- LiZr₃Te₆ (space group P3̄1m): r2SCAN+rVV10 spin polarisation of the current, negative for the minority spin 0.00 %, root-mean-square Fermi velocity 4.68 10⁵ m/s, lowest plasma frequency of any direction 1.14 eV, resistivity times mean free path 34.4 10⁻¹⁶ Ω m², resistivity times mean free path, along the best axis 24.7 10⁻¹⁶ Ω m², resistivity times mean free path, along the worst axis 160.9 10⁻¹⁶ Ω m²
- Ag₂B₂TeS₃ (space group C2), (001) surface plane: r2SCAN surface energy 0.2 J/m²
- A15 Nb₃Al, (310) surface plane: r2SCAN work function 4.0 eV
- Sc₃AsTe₃ (space group P2₁/m), temperature: 300, grain: 20: Boltzmann equation in PET-MAD, on a structure that the potential relaxed and DFT didn't (remark: without scattering by electrons) mean lattice thermal conductivity at 300 K by the Boltzmann equation in a learned potential 3.71 W/(m K), lattice thermal conductivity in its best direction at 300 K by the Boltzmann equation in a learned potential 5.17 W/(m K), lattice thermal conductivity in its worst direction at 300 K by the Boltzmann equation in a learned potential 2.59 W/(m K), ratio of the best direction's lattice thermal conductivity to the worst's at 300 K by the Boltzmann equation in a learned potential 2.00, mean lattice thermal conductivity with one isotope of each element at 300 K by the Boltzmann equation in a learned potential 3.78 W/(m K), lattice thermal conductivity along a at 300 K by the Boltzmann equation in a learned potential 2.67 W/(m K)
- AgGe₂Te₃ (space group C2/m), temperature: 300: Boltzmann equation in r2SCAN+rVV10 mean width of the phonons, as a share of their frequency, in r2SCAN with dispersion forces at 300 K 11.3 %
- CaZn7O8 (space group P3m1): r2SCAN electronic permittivity 4.16, lowest optical vibration at Γ 84 cm⁻¹, highest vibration at Γ, with the longitudinal shift 586 cm⁻¹, mean frequency of the polar vibrations 378 cm⁻¹
- Ta4Nb4W (space group I4/mmm): Meep, on r2SCAN wire-grid extinction ratio at 365 nm 35.0 dB, wire-grid transmittance at 365 nm 65 %
- Mg₃Nb₂O₈ (space group C2/c): r2SCAN+U bulk modulus 145 GPa
- Ag₂Ta₄O₁₁ (space group R3̄c): r2SCANh static permittivity 70
- montroydite (HgO): HSE06, on the structure from r2SCANh, of the electrons alone, at long wavelengths refractive index in HSE06 2.199, birefringence in HSE06 0.429 [experimental value: refractive index = 2.5 (montroydite, orthorhombic, at 589 nm, single value), size of the birefringence = 0.28 (montroydite, at 671 nm, greatest minus least index, Li light)]
- ZnBeSi₂N₄ (space group I4̄): DD-r2SCANH with spin-orbit coupling calculated band gap 5.6 eV
- Zn2InSbN4 (space group Pmn21): HSE06 calculated band gap 1.4 eV